orthorhombic Pt<sub>2</sub>AgAu<sub>3</sub> (space group Amm2), (1 0 0)-oriented surface, slab: large
functional: BEEF-vdW, on RPBE's structures
adsorption energy ΔE<sub>ads</sub> of OH calculated with the BEEF-vdW functional: 1.01 eV
adsorption energy ΔE<sub>ads</sub> of OOH calculated with the BEEF-vdW functional: 3.92 eV
ΔE(*OH) − ΔE(*OOH) from DFT with BEEF-vdW: -2.90 eV

cubic V<sub>3</sub>WC<sub>4</sub> (space group Pm-3m), (1 0 0)-oriented surface
functional: DFT (r2SCAN)
surface energy γ: 1.32 J/m2

cubic Cu<sub>6</sub>TaO<sub>8</sub>Cl (space group Fm-3m)
functional: r²SCAN+U+rVV10
D<sub>calc</sub>: 6.40 g/cc
signed distance to the hull of all other phases (positive above): 12 meV/atom

CdGa2SiP4 (space group Pmn21), Ag on Cd's site
functional: the study of a defect (r²SCAN+rVV10, against HSE06's band edges)
mid-gap defect formation energy in the most favourable chemical-potential limit: 0.16 eV